Calculated properties

the gas-phase dissociation RuBr2(CO)2⁻ → RuBr(CO)2 + Br⁻ | ωB97M-V//ωB97X-D3(BJ) (remark: not checked against measurements) | dissociation energy at 0 K: 2.34 eV
first transition state (TS1) along the pathway by which HF breaks the Si–O bond of Si(OH)3-OSiH3 (a cluster representing SiO2) in water, 2 further explicit waters, etchant at 1 mol/L, associative path; at this point: Si-F forms and 2 H transfers | B3LYP-D4/C-PCM | Si-O distance (bond to the leaving group): 1.673 Å | magnitude of the imaginary frequency: 183 cm-1 | Si-F distance (forming bond): 2.132 Å | angle between the forming bond and the bond to the leaving group: 179 degrees
Si in Fd-3m, recoiling Si atom, bonded to 4 Si, 144-atom cell at 0 K, kicked along [1 -0.62 0.12], 43° from pointing at a bonded neighbour, on a line that passes 1.0 Å from the Si atom 3.7 Å ahead | r2SCAN molecular dynamics (remark: not checked against measurements; may be too low, as the damage wasn't relaxed; from the kinematics of one head-on collision with a free atom) | minimum H ion energy to give the threshold recoil (for any lasting damage): 123 eV | minimum He ion energy to give the threshold recoil (for any lasting damage): 37.6 eV | minimum B ion energy to give the threshold recoil (for any lasting damage): 20.4 eV | minimum F ion energy to give the threshold recoil (for any lasting damage): 17.0 eV | minimum Ar ion energy to give the threshold recoil (for any lasting damage): 16.9 eV | minimum As ion energy to give the threshold recoil (for any lasting damage): 20.7 eV
wurtzite AlN with Gd on 33.3% of the cation sites, (0001) film at -2% biaxial strain, one quasi-random Al32Gd16N48 cell | r2SCAN+rVV10 (remark: this method missed its lab check) | optical permittivity perpendicular to c: 5.46 | optical permittivity along c: 5.50